First-principles data

Q: What does r2SCAN+rVV10 give for Pca2₁ Hf0.5Zr0.5O2 with 6.25% Al on cation sites and 3.12% F on anion sites (stress-free, Hf15Zr15Al2O62F2 SQS supercell, one configuration)?
A: The Z*(Al), mean is 3.39 e, the Z*(Hf), mean is 5.19 e, the Z*(Zr), mean is 5.28 e, the Z*(O), mean is -2.59 e and the Z*(F), mean is -1.48 e.

Task: estimate the HISS result for Cu on Si's site in zinc-blende SiGe in F-43m (an ordered alloy, net spin 1 μB at charge 0 and 0 μB at charge -1) (remark: the spin is unsure; a lower electronic state was found; such values missed their lab check).
Answer: vertical emission energy for recombination of a conduction band electron with the defect in charge state 0 0.70 eV, vertical photoionisation energy for electron release from charge state -1 1.07 eV, vertical emission energy for radiative hole capture at charge state -1 0.29 eV and vertical valence-band-to-defect transition energy, initial charge 0 0.65 eV